First-principles data

According to r2SCAN+rVV10, the reaction B-O + H2S → B-SH + H-O of one molecule with one B-O bond in borophosphosilicate glass (BPSG) with 3 B and 2 P atoms per 14 Si atoms (Si$_{28}$B$_6$P$_4$O$_{75}$ cell) (at one 1.36 Å bond picked for a low product, with the attacked B bonded to 3 O, and the leaving O to 1 B and 1 Si at an angle of 149° to the bond, with the molecule beside it, before it reacts) (remark: the glass is a bond-switching model) has a distance from the attacked B to the leaving O of 1.36 Å, a distance from the attacked B to the molecule's S of 5.06 Å, a distance from the molecule's S to the transferred H of 1.34 Å and a distance from the leaving O to the transferred H of 5.94 Å.